r2SCAN run on H interstitial defect near the HfO2–GaAs(110) interface, 1.9 Å into the GaAs from interface 2, the lower (110) face of GaAs against HfO2, bonded to 1 As + 1 Ga at charge +1, bonded to 1 Ga at charge -1 (remark: one site in one model; includes a wider rearrangement of the stack; not converged with the cell's size; its depth differs with its charge; the same calculation in HSE06 missed its lab check) finished: defect transition level (+1/-1) above EV of GaAs = 0.25 eV
r2SCAN run on Ga dangling bond (backed by two As and one O) with Si in place of the Ga near the interface of Al2O3 on Ga-terminated GaAs(001), 0.5 Å into the GaAs from interface 2, the lower cation-terminated (001) face of GaAs against Al2O3 (remark: one site in one model; the same calculation in HSE06 missed its lab check) finished: defect transition level (+1/0) above EV of GaAs = 0.11 eV
r2SCAN run on As vacancy near the pseudomorphic In0.5Ga0.5P/GaAs(001) interface, 2.1 Å into the GaAs from interface 1, at a site bonded to 4 Ga (remark: one site in one model; a metastable level in HSE06; the same calculation in HSE06 missed its lab check) finished: defect transition level (+1/0) above EV of GaAs = 0.50 eV, defect transition level (0/-1) above EV of GaAs = 0.49 eV